[r2SCAN+rVV10] Cs2ZnTiS4 in Fddd, #70: formation energy = -1.49 eV/atom
[r2SCAN] CaIrGe2 in Immm: formation energy = -0.65 eV/atom
[r2SCAN] Ba2RhPdGa6 in R-3m, #166: formation energy = -0.60 eV/atom
[r2SCAN] ZrTi2Pd8 in C2/m: formation energy = -0.66 eV/atom